NaLiBa2As2 (P-62m) / HSE06@PBE / calculated direct gap E_g,dir 1.395 eV
HfSnS4, two-dimensional (2D) nanosheet, lattice parameters set to TiSnS4 values / HSEsol / calculated direct gap E_g,dir 1.868 eV
PbMgS2 (R-3m) / DFT (PBE) / calculated direct gap E_g,dir 1.419 eV
CdZn5O6 (R3), lattice parameters set to MgZn5O6 values / DFT (PBEsol) / calculated direct gap E_g,dir 0.434 eV